[MACE-MPA-0 (machine-learned potential)] tetragonal Ca₃CuN₂O (space group P4/mmm), (110) slab, d_slab = 7.4 Å: surface energy = 0.61 J/m2
[BEEF-vdW] tetragonal La₅InSe₄ (space group I4/m), (100) slab, d_slab = 9.7 Å (remark: doubtful: it includes the strain energy of another functional's geometry): surface energy = 0.78 J/m2
[vdW-DF3-opt2] rhombohedral Cs₄HgP₂ (space group R-3m), (11-20) slab, d_slab = 6.1 Å (remark: doubtful: it includes the strain energy of another functional's geometry): surface energy = 0.22 J/m2
[PBEsol] monoclinic Pd₅Al₆ (space group C2/m), (010) slab, d_slab = 12.6 Å: surface energy = 1.43 J/m2
[PBEsol] tetragonal BaNiAuP (space group P4/nmm), (100) slab, d_slab = 5.8 Å: surface energy = 0.94 J/m2
[HSE12] tetragonal MgSc₄Ag (space group P4/mmm), (110) slab, d_slab = 9.2 Å (remark: doubtful: it includes the strain energy of another functional's geometry): surface energy = 1.04 J/m2
[r2SCAN+rVV10] cubic NaMoF₆ (space group Fm-3m), (001) slab, d_slab = 4.2 Å (remark: doubtful: it includes the strain energy of another functional's geometry): surface energy = 0.09 J/m2
[LDA+U] tetragonal ScTiTaO₆ (space group P4₂nm), (100) slab, d_slab = 4.7 Å (remark: doubtful: it includes the strain energy of another functional's geometry): surface energy = 1.37 J/m2
[r2SCAN+SOC] tetragonal BaIrPtGa₂ (space group P4/nmm), (100) slab, d_slab = 4.4 Å: surface energy = 0.98 J/m2
[PET-MAD-S 1.6 (machine-learned potential)] tetragonal AgSn₄ (space group P4/nbm), (101) slab, d_slab = 6.6 Å: surface energy = 0.42 J/m2
[WC] rock-salt SnAs (space group Fm-3m), (110) slab, d_slab = 16.2 Å (remark: doubtful: it includes the strain energy of another functional's geometry): surface energy = 0.64 J/m2
[PBEsol] monoclinic RhPt₂Pd₈ (space group C2/m), (001) slab, d_slab = 17.7 Å: surface energy = 2.22 J/m2
[MACE-MPA-0 (machine-learned potential)] AlB2-type HfB2 (space group P6/mmm), (11-20) surface, 6.3 Å film: surface energy = 2.99 J/m2
[PBEsol] orthorhombic Zr₂Sn (space group Pnma), (100) slab, d_slab = 8.9 Å: surface energy = 1.78 J/m2
[r2SCAN+SOC] orthorhombic Rh₃GeBi₂ (space group Cmc2₁), (100) slab, d_slab = 11.6 Å (remark: doubtful: it includes the strain energy of another functional's geometry): surface energy = 0.70 J/m2
[r2SCAN+D3(BJ)] tetragonal V₂Pd (space group P4/nmm), (100) slab, d_slab = 4.4 Å (remark: doubtful: it includes the strain energy of another functional's geometry): surface energy = 2.83 J/m2
[HSE06] monoclinic Pd₈SnSb₂ (space group C2/m), (110) slab, d_slab = 7.8 Å (remark: doubtful: it includes the strain energy of another functional's geometry): surface energy = 1.21 J/m2
[PBEsol] triclinic CdHg₂SeO₆ (space group P-1), (001) slab, d_slab = 13.9 Å: surface energy = 0.25 J/m2
[r²SCAN] hexagonal TiCu₂ (space group P6/mmm), (10-10) slab, d_slab = 10.9 Å: surface energy = 2.30 J/m2
[r2SCAN+SOC] rhombohedral W₅Mo₃ (space group R32), (10-10) slab, d_slab = 8.2 Å (remark: doubtful: it includes the strain energy of another functional's geometry): surface energy = 3.62 J/m2
[LDA] orthorhombic GaAl₄PAs₄ (space group Imm2), (100) slab, d_slab = 8.0 Å (remark: doubtful: it includes the strain energy of another functional's geometry): surface energy = 0.94 J/m2
[r2SCAN+SOC] YPt2Ge (space group P63/mmc), (10-10) surface, 15.0 Å film (remark: doubtful: it includes the strain energy of another functional's geometry): surface energy = 1.82 J/m2
[SevenNet-0 (machine-learned potential)] rhombohedral VMo₄ (space group R-3m), (0001) slab, d_slab = 4.5 Å: surface energy = 3.26 J/m2
[PET-OMAD-S (machine-learned potential)] orthorhombic BaZnO₂ (space group Pna2₁), (010) slab, d_slab = 11.0 Å: surface energy = 0.53 J/m2
[PET-OMat-S (machine-learned potential)] trigonal EuCd₂Sb₂ (space group P-3m1), (0001) slab, d_slab = 14.9 Å: surface energy = 0.31 J/m2
[PBEsol] orthorhombic Pd₃Te₂ (space group Ibam), (010) slab, d_slab = 5.5 Å: surface energy = 0.52 J/m2
[r²SCAN] CoAu3Cu2Sn6 (space group C2/m), (100) surface, 19.4 Å film: surface energy = 0.90 J/m2
[r²SCAN] V3Fe2 (space group P4/mmm), (110) surface, 8.1 Å film (remark: doubtful): surface energy = 2.50 J/m2
[mBEEF] Mg3Pd2Ag3 (space group P-62m), (10-10) surface, 6.3 Å film (remark: doubtful: it includes the strain energy of another functional's geometry): surface energy = 1.18 J/m2
[PET-OMat-S (machine-learned potential)] orthorhombic ScSbTe₃ (space group Pnma), (010) slab, d_slab = 8.4 Å: surface energy = 0.29 J/m2
[PBEsol] trigonal CaZn₂P₂ (space group P-3m1), (10-11) slab, d_slab = 12.3 Å: surface energy = 1.04 J/m2
[r²SCAN] orthorhombic Au₃In₅Sb (space group Imm2), (010) slab, d_slab = 13.9 Å: surface energy = 0.63 J/m2